Simulation summary

Ru$_{2}$NiCu$_{5}$ in P3m1 was studied in PET-OMat-S (machine-learned potential), where its shear modulus (Hill average) equals 69.55 GPa, its Young's modulus (Hill average) equals 184.3 GPa, its elastic constant C11 equals 293.5 GPa, its elastic constant C12 equals 144.7 GPa, its elastic constant C13 equals 105.2 GPa and its elastic constant C33 equals 285.2 GPa. Within PET-OMat-S (machine-learned potential), HfTi2MoC2N2 in P1 is found to have a shear modulus (Hill average) of 159.6 GPa, a Young's modulus (Hill average) of 396.8 GPa, a highest zone-centre vibration of the computed cell of 700.2 cm⁻¹, an energy relative to the Imm2 order of -5.683 meV/atom, a Poisson's ratio (Hill average) of 0.243 and a longitudinal speed of sound in a polycrystal of 7.532 km/s. Pb$_{2}$SnZnTe$_{4}$ in Pm was studied in PET-OMat-S (machine-learned potential), where its shear modulus (Hill average) equals 4.57 GPa, its Young's modulus (Hill average) equals 12.36 GPa, its Poisson's ratio (Hill average) equals 0.353, its longitudinal speed of sound in a polycrystal equals 1.857 km/s, its transverse speed of sound in a polycrystal equals 0.885 km/s and its elastic Debye temperature equals 87.03 K. RbPbBi in P6$_{3}$mc was studied in SevenNet-0 (machine-learned potential), where its shear modulus (Hill average) equals 3.34 GPa, its Young's modulus (Hill average) equals 9.05 GPa, its elastic constant C11 equals 13.78 GPa, its elastic constant C12 equals 9.54 GPa, its elastic constant C13 equals 7.75 GPa and its elastic constant C33 equals 15.45 GPa. HfMnIrGe in F-43m was studied in LDA, where its shear modulus (Hill average) equals 79.58 GPa, its Young's modulus (Hill average) equals 214.8 GPa, its elastic constant C11 equals 374.3 GPa, its elastic constant C12 equals 170.1 GPa and its elastic constant C44 equals 67.29 GPa. Mg$_{3}$LuAl$_{2}$N$_{3}$O$_{3}$ in C2/m was studied in SevenNet-0 (machine-learned potential), where its shear modulus (Hill average) equals 96.25 GPa, its Young's modulus (Hill average) equals 240.6 GPa, its Poisson's ratio (Hill average) equals 0.250, its longitudinal speed of sound in a polycrystal equals 7.357 km/s, its transverse speed of sound in a polycrystal equals 4.249 km/s and its elastic Debye temperature equals 648.2 K. EuNi2Ga in P63/mmc was studied in SevenNet-l3i5 (machine-learned potential), where its shear modulus (Hill average) equals 32.37 GPa, its Young's modulus (Hill average) equals 84.41 GPa, its elastic constant C11 equals 157.6 GPa, its elastic constant C12 equals 70.78 GPa, its elastic constant C13 equals 30.11 GPa and its elastic constant C33 equals 99.61 GPa. HfReS$_{2}$Se$_{2}$ in P$\bar{3}$m1 was studied in r2SCAN+rVV10 (remark: doubtful), where its shear modulus (Hill average) equals 17.05 GPa, its Young's modulus (Hill average) equals 31.78 GPa, its elastic constant C11 equals 35.09 GPa, its elastic constant C12 equals -4.78 GPa, its elastic constant C13 equals -4.17 GPa and its elastic constant C33 equals 40.21 GPa.